Calculated properties

Formula & System & measured & Method & Calculated band gap E_g [eV] \\
\hline
antifluorite Li2Te & +2.25% strain along [001], no Poisson relaxation & - & PBE0@PBE & 3.8 \\
zinc-blende AsIn & -1.5% uniaxial deformation along [111] & unstrained AsIn (zinc blende, F-43m): band gap 0.36 eV & DFT (LDA) & 0.0 \\